Computed values

CaCoPtSi2 (I-4m2, no. 119) by SevenNet-0 (machine-learned potential) => bulk modulus K 120 GPa
Ti4MoSi3 (Cmmm, no. 65) by r2SCAN => volume 14.8 Å³/atom
PbHg4SeTe4 (Imm2) by PET-OMat-S (machine-learned potential) => volume 37.8 Å³/atom
CdHgGe2P3As (P1, no. 1) by r2SCAN+rVV10 (remark: doubtful: it includes the strain energy of another functional's geometry) => E_f -0.06 eV/atom
HfAg8 (I4/mmm, no. 139) by PBEsol => bulk modulus K 122 GPa
La2PtSb2 (P6_3/mmc, no. 194) by SevenNet-l3i5 (machine-learned potential) => bulk modulus K 66 GPa
Cs2KRhCl6 (Fm-3m, no. 225), at the lattice parameters of Cs2AgRhCl6 by HSE06 => calculated smallest valence-to-conduction band gap at the same k-point 3.577 eV, median optical excitation energy 11.52 eV
Cd2MgS3 (Cc, no. 9) by PBEsol => density 3.983 g/cm^3, mean distance to the closest neighbouring atom 2.470 angstrom, lattice parameter a 7.063 angstrom, b 12.23 angstrom, length of lattice vector c 7.074 angstrom, angle β between the conventional lattice vectors a and c 109.5 degrees
Cu2Al9 (P2_1/c, no. 14), shear strain of +4.5% between the [010] and [100] directions by PET-OMat-S (machine-learned potential) => strain energy per atom 2.957 meV/atom, shear stress 1.298 GPa
In4NAsP2 (P3m1) by PBEsol => E_f -0.02 eV/atom
IrPd3 (Pm-3m, no. 221), at the lattice parameters of IrRh3 by HSE06 (remark: doubtful) => average DOS within approximately ±0.2 eV of the Fermi level 0.668 states/eV per atom, ⟨vF⟩ 5.857 10⁵ m/s
LaMnSbO6 (P312), +2% biaxial strain in the (0001) plane, other dimensions held by HISS => net magnetic moment μ 0.33 μB per atom
FeTaNbO6 (Cm, no. 8), parallel spins by LDA => volume 11.7 Å³/atom
TaVTi2Se8 (P-1) by HISS => net magnetic moment μ 0.17 μB per atom
Bi5SiS5 (C2/m, no. 12) by PBEsol => average DOS within approximately ±0.4 eV of the Fermi level 0.357 states/eV per atom
FeCoPt (P63/mmc) by EAM (force field) (remark: without LO-TO splitting) => highest Γ-point phonon frequency 318 cm-1
MgCdCu4P4 (C2/m, no. 12) by MACE-MPA-0 (machine-learned potential) => frequency of the lowest Γ-point optical mode (negative values denote imaginary frequencies) 44.20 cm-1
YGaCO (R-3m, no. 166), at the lattice parameters of YAlCO by SevenNet-0 (machine-learned potential) => bulk modulus K 174 GPa
HfTi2C2 (P3m1, no. 156) by MN15-L => average DOS within approximately ±0.2 eV of the Fermi level 0.318 states/eV per atom
Mo4ReS9Te (Cm, no. 8), -0.8% equibiaxial strain in (001) by rVV10 => net magnetic moment μ 0.03 μB per atom
AgGe2P3 (Imm2, no. 44) by r2SCAN-L => average DOS within approximately ±0.2 eV of the Fermi level 0.087 states/eV per atom
SnZrO3 (Amm2), +1% biaxial strain in the (010) plane by LMBJ => calculated smallest valence-to-conduction band gap at the same k-point 3.412 eV
Sr2TiPt4Ga3 (P-4m2) by PBEsol+SOC => average DOS within approximately ±0.2 eV of the Fermi level 0.627 states/eV per atom
Y2Sb (P4/nmm, no. 129) by vdW-DF-cx => volume 27.5 Å³/atom